crystal & space group & experimental value & theory & P-wave velocity [km s⁻¹] & transverse acoustic velocity [km s⁻¹] & T$_{Debye}$ [K] \\
\hline
elemental silver & Fm-3m, cubic & longitudinal speed of sound = 3.7 km/s (isotropic material), transverse speed of sound = 1.66 km/s, Debye temperature = 226 K (fcc, calorimetric, low-temperature limit) & LAK & 3.18 & 1.49 & 183 \\